Calculations on N diffusion along the coherent interface of Ir(111) with Ru(0001) (matched at 1:1 surface cells, rotated by 0°, Ru strained by 0.5% and 0.5%) with GGA-PBEsol (remark: the same calculation in r2SCAN missed its lab check; an idealized interface) yield a N_i migration barrier, [-101] direction of 1.57 eV and a N_i migration barrier, [1-21] direction of 1.57 eV. Calculations on N diffusion in bulk Cu with RPBE (remark: the same calculation in r2SCAN missed its lab check) yield an interstitial N hop barrier of 0.86 eV.